When an O atom (bonded to 2 In, 1 Ga and 1 Zn; 3.20 Å from the defect) at an O vacancy (charge 0; the missing O was bonded to 1 In, 2 Ga and 1 Zn; nearest metals Zn at 1.5 Å, Ga at 1.7 Å, Ga at 2.3 Å, In at 2.4 Å and Ga at 3.7 Å) in amorphous InGaZnO4 of low density (5.53 g/cm³) is calculated with LAK on r2SCAN geometries (remark: such values missed their lab check; a learned potential made the glass), the C_Q (e²qQ/h) of ¹⁷O is 3.88 MHz.
When an O atom (bonded to 2 In, 1 Ga and 1 Zn at 1.97 to 2.25 Å) in amorphous In-Ga-Zn-O (In:Ga:Zn = 3:1:2) (defect-free, quenched sample 5) is calculated with r2SCAN with semicore states (remark: such values missed their lab check; a learned potential made the glass), the C_Q (e²qQ/h) of ¹⁷O is 2.20 MHz.